## crystalline Si3Ge (P-4m2) with 2.5×10²⁰ cm⁻³ of Bi impurities at 0.694% Si-site occupancy, ordered alloy, periodic array of neutral dopants, site beside 2 Si and 2 Ge, at the undoped r2SCAN lattice, site symmetry mm2, no spin-orbit coupling
r2SCAN results
remark: not checked against measurements; another form is close in energy, and other methods may prefer it
energy of the conduction valley at 0.33 of the way from Γ to Z relative to the band edge (undoped host): 0.189 eV
change on doping in the energy of the conduction valley at 0.33 of the way from Γ to Z relative to the band edge: -0.017 eV

## HfZrO4 (P-1), interstitial Zn, an ordered alloy
r2SCAN with HSE06 band edges results
remark: a further charge may be stable; a lower state may be missing
most positive stable charge: 2 e
lowest stable charge state: 0.00 e